Simulation summary

Formula; Symmetry; Method; Result
BiSbSe3; No. 62; r2SCAN+rVV10; "electron mass (along b) 0.13 m_e; electron mass (along a) 0.31 m_e; electron mass (along c) 0.89 m_e"
CsSbCl4F2; P42/m; r2SCAN+rVV10; "electron mass (in the ab plane) 0.90 m_e; electron mass (along c) 0.56 m_e"
CrMnO5Y; No. 14; r2SCAN+U; "electron mass (at 9° from [101]) 6.3 m_e; electron mass (along b) 9.5 m_e; electron mass (at 13° from [10−1]) 12 m_e"
B2Ga2O7Rb2; No. 14; r²SCAN; "electron mass (at 13° from [10−1]) 0.47 m_e; electron mass (along b) 0.50 m_e; electron mass (at 6° from [101]) 0.51 m_e"
F8KPaTl2; No. 119; r²SCAN; electron mass (in the ab plane) 44 m_e
AgO8PuSc2; No. 12; r²SCAN; "electron mass (along b) 0.40 m_e; electron mass (at 14° from the normal to the ab plane) 1.2 m_e; electron mass (at 14° from a) 4.5 m_e"
B2CsHO9P2; No. 14; r²SCAN; "electron mass (along [101]) 0.52 m_e; electron mass (along b) 0.53 m_e; electron mass (at 16° from [10−1]) 0.55 m_e"
CsB9H14; P-1; r²SCAN; "electron mass (at 6° from a) 1.7 m_e; electron mass (at 18° from [01−1]) 6.2 m_e; electron mass (at 14° from [011]) 18 m_e"
Bi2CrO6Pa; No. 1; r2SCAN+U; "electron mass (at 10° from [1−1−1]) 2.3 m_e; electron mass (at 12° from [110]) 4.8 m_e; electron mass (at 6° from [01−1]) 5.6 m_e"
LaO5SiTi; No. 15; r2SCAN+U; "electron mass (at 4° from c) 0.89 m_e; electron mass (at 4° from the normal to the bc plane) 4.8 m_e; electron mass (along b) 8.8 m_e"
Ca2O8Te3; No. 2; r²SCAN; "electron mass (at 10° from [101]) 0.85 m_e; electron mass (at 17° from [10−1]) 3.6 m_e; electron mass (at 5° from the normal to the ac plane) 10 m_e"
Sn(CH3)2(SCN)2; Pmmn; r2SCAN+rVV10; "electron mass (along c) 0.81 m_e; electron mass (along b) 1.2 m_e; electron mass (along a) 7.8 m_e"
CaI4Pb; No. 12; r2SCAN+rVV10; "electron mass (along b) 0.26 m_e; electron mass (at 12° from c) 0.55 m_e; electron mass (at 12° from the normal to the bc plane) 1.9 m_e"
Cu3MnO14V4; No. 1; r2SCAN+U; "electron mass (at 6° from [1−10]) 4.6 m_e; electron mass (at 6° from the normal to the ab plane) 6.4 m_e"
LaN2Nd; No. 166; r²SCAN; "electron mass (in the ab plane) 0.18 m_e; electron mass (along c) 0.19 m_e"
Br6KYZn; No. 163; r2SCAN+rVV10; "electron mass (in the ab plane) 0.93 m_e; electron mass (along c) 10 m_e"
Na2LiBi; P63/mmc; r2SCAN+rVV10; "electron mass (in the ab plane) 0.087 m_e; electron mass (along c) 0.096 m_e"
Ca3HLiP2; No. 62; r²SCAN; "electron mass (along a) 0.76 m_e; electron mass (along b) 1.0 m_e; electron mass (along c) 6.1 m_e"
Mn2O5P; No. 2; r2SCAN+U; "electron mass (at 17° from [11−1]) 4.7 m_e; electron mass (at 8° from [1−11]) 10 m_e"
CrO10Si4Zn; No. 130; r2SCAN+U; "electron mass (in the ab plane) 0.58 m_e; electron mass (along c) 0.53 m_e"
C15H9F5N2O; No. 2; r2SCAN+rVV10; "electron mass (at 16° from [101]) 1.5 m_e; electron mass (at 13° from [11−1]) 10 m_e; electron mass (at 16° from [1−1−1]) 36 m_e"
LaMg2ZnP3; P63/mmc; r²SCAN; "electron mass (in the ab plane) 0.39 m_e; electron mass (along c) 1.5 m_e"
Co3(AsO4)2; I-4; r2SCAN+U; "electron mass (in the ab plane) 0.38 m_e; electron mass (along c) 0.45 m_e"
K2O7SrU2; No. 139; r2SCAN+U; electron mass (in the ab plane) 3.1 m_e